DFT results

aqueous [VOF2(OH)2]²⁻, distorted trigonal bipyramidal, doublet | ωB97M-V/SMD//B3LYP-D4 with no outer waters | intrinsic atomic orbital charge on V 1.46 e | mean intrinsic atomic orbital charge per F ligand -0.72 e | intrinsic atomic orbital charge on the oxo ligand -0.79 e | mean intrinsic atomic orbital charge per hydroxide ligand -0.62 e | intrinsic atomic orbital charge on the most positive H 0.367 e | spin population on V 1.06
[V(H₂PO₄)(H₂O)₅]²⁺ dissolved in water, octahedral, triplet, ligand bound by 1 phosphoryl O, protonated at phosphoryl O ×2; ligand, in any protonation state: phosphate | ωB97M-V/SMD//B3LYP-D4 with no outer waters | intrinsic atomic orbital charge on V 1.55 e | intrinsic atomic orbital charge on the H2PO4 ligand -0.53 e | mean intrinsic atomic orbital charge per water ligand 0.20 e | intrinsic atomic orbital charge on the most positive H 0.454 e | spin population on V 1.97